Calculated properties

Crystal & Space group & Theory & Density [g/cm³] & Mean distance to the nearest neighbour [Å] & Lattice constant a [Å] & Lattice constant c [Å] & Mean distance from the Cu site to its 6 nearest neighbours [Å] \\
\hline
rhombohedral CuIn & R$\bar{3}$m, #166 & PBEsol & 8.523 & 2.737 & 3.121 & 12.36 & 2.737 \\